Calculated properties

* Rb₂Mg₂AsBi (P4mm, tetragonal): TASK calculated electronic band gap 2.50 eV
* orthorhombic lanthanum gallium oxide (Pnma, orthorhombic), sheared by +4.5% between the [001] and [010] axes: r²SCAN calculated E_g^dir 4.471 eV [measured: unstrained LaGaO3 (orthorhombic perovskite, Pnma): band gap = 4.4 eV]
* TaCuCo₄ (F4̄3m, cubic): HSE (remark: doubtful: the run may have ended in a false, metastable or unconverged electronic or spin state; without LO-TO splitting) highest Γ-point phonon frequency 384 cm⁻¹
* zirconium disulphide (ZrS₂) (Fd3̄m, cubic): SCAN calculated electronic band gap 0.83 eV [measured: ZrS2 (P-3m1): band gap = 1.82 eV]
* Rb2HgSe2 (I4/mmm): GGA-PBEsol formation energy -0.82 eV atom⁻¹
* manganous sulfide (MnS) (Cmc2₁, orthorhombic): PBEsol+DMFT maximum long-time d-shell magnetic moment in the paramagnetic phase 4.713 Bohr magnetons, maximum equal-time d-shell moment 4.743 Bohr magnetons
* NaAlSe₂ (C2/c, monoclinic), (001) in-plane biaxial strain of -0.8%: HISS (remark: without LO-TO splitting) highest Γ-point phonon frequency 437 cm⁻¹
* Mg₅S₂SeTe₂ (Cm, monoclinic): HSE calculated electronic band gap 2.84 eV
* CaZrN₂ (R3̄m, rhombohedral), at 12 GPa: M06-SX calculated E_g^dir 2.306 eV
* L12 AuNi₃: HISS lowest optical-branch frequency at the BZ center (negative for an imaginary mode) 149.1 cm⁻¹
* Rh₂PtCuAl₄ (C222, orthorhombic): rVV10 atomic volume 14.3 A^3/atom
* Hf₂C (P3̄1m, trigonal): GGA-PBEsol lowest optical-branch frequency at the BZ center (negative for an imaginary mode) 64.49 cm⁻¹